Calculated properties

crystal & space group & system & functional & volume [Å³/atom] \\
\hline
rhombohedral AlB$_{4}$N$_{3}$P$_{2}$ & R3m, #160 & (0001) plane strained biaxially by -1% & PET-OMAD-S (machine-learned potential) & 8.9 \\